Calculations on the aqueous-phase complexation reaction Ti(OH)4(H2O)2 + C3H7NO2 ⇌ Ti(C3H6NO2)(OH)3(H2O) + 2 H2O (ligand, in any protonation state: L-alaninate) with r²SCAN-D4/SMD//B3LYP-D4 with no outer waters (remark: not checked against measurements, and ωB97M-V/SMD's mean absolute error on binding constants is 8.1 log units) yield a log10(K_eq) at T = 25 °C of 7.4. Calculations on the aqueous equilibrium [MoO2(OH)2(H2O)] + C3H4O4 ⇌ [MoO2(C3H3O4)(OH)(H2O)] + H2O (ligand, in any protonation state: malonate) with ωB97M-V/SMD//B3LYP-D4 with 12 explicit outer waters (remark: not checked against measurements, and ωB97M-V/SMD's mean absolute error on binding constants is 1.8 log units) yield a log10(K_eq) at T = 25 °C of 3.1 and a ΔG°_rxn(25 °C) of -17.5 kJ/mol. With ωB97M-V/SMD//B3LYP-D4 with 12 explicit outer waters, we obtain for the reaction of [MoO4]²⁻ with C2H4O3 in water to give [MoO3(C2H2O3)]²⁻ and H2O (ligand, in any protonation state: glycolate) (remark: not checked against measurements, and ωB97M-V/SMD's mean absolute error on binding constants is 1.8 log units) a log10(K_eq) at T = 25 °C of 3.0 and a ΔG°_rxn(25 °C) of -16.9 kJ/mol. Calculations on the uptake of dissolved H3PO4 by the aqueous [VO2(H2O)4]⁺ cation to form [VO2(H3PO4)(H2O)3]⁺ with loss of one H2O (ligand, in any protonation state: phosphate) with ωB97M-V/SMD//B3LYP-D4 with 12 explicit outer waters (remark: not checked against measurements, and ωB97M-V/SMD's mean absolute error on binding constants is 1.8 log units; a species often fell apart among outer waters) yield a log10(K_eq) at T = 25 °C of -3.2 and a ΔG°_rxn(25 °C) of 18.1 kJ/mol. Calculations on the aqueous equilibrium [TaO(OH)3(H2O)2] + C2F3O2⁻ + H⁺ ⇌ [Ta(C2F3O2)(OH)4(H2O)] + H2O (ligand, in any protonation state: trifluoroacetate) with PBE0-D3(BJ)/SMD//B3LYP-D4 with 12 explicit outer waters (remark: not checked against measurements, and ωB97M-V/SMD's mean absolute error on binding constants is 1.8 log units) yield a log10(K_eq) at T = 25 °C of 4.4. With DLPNO-CCSD(T)/CBS//B3LYP-D4 plus ωB97M-V/SMD solvation with no outer waters and a literature proton hydration energy, we obtain for the aqueous equilibrium [TiO(OH)4]²⁻ + Cl⁻ + H⁺ ⇌ [TiO2Cl(OH)]²⁻ + 2 H2O (remark: not checked against measurements, and ωB97M-V/SMD's mean absolute error on binding constants is 8.1 log units) a log10(K_eq) at T = 25 °C of 12.9. With r²SCAN-D4/SMD//B3LYP-D4 with 12 explicit outer waters, we obtain for the reaction [TiF2(OH)2(H2O)2] + HF ⇌ [TiF3(OH)(H2O)2] + H2O in aqueous solution (remark: not checked against measurements, and ωB97M-V/SMD's mean absolute error on binding constants is 1.8 log units) a log10(K_eq) at T = 25 °C of 3.0. Calculations on the aqueous equilibrium [SiO(OH)3]⁻ + C6H6O2 ⇌ [Si(C6H4O2)(OH)3]⁻ + H2O (ligand, in any protonation state: catecholate) with PBE0-D3(BJ)/SMD//B3LYP-D4 with 12 explicit outer waters (remark: not checked against measurements, and ωB97M-V/SMD's mean absolute error on binding constants is 1.8 log units) yield a log10(K_eq) at T = 25 °C of -0.1.